When H in an interstitial position in InP (indium phosphide) (charge +1, C3v symmetry) is calculated with PBEsol at r2SCAN's lattice (remark: further local modes may be missing), the bond length r(H–P) at the defect centre (64-site cell, one-point Brillouin-zone sampling) is 1.439 angstrom.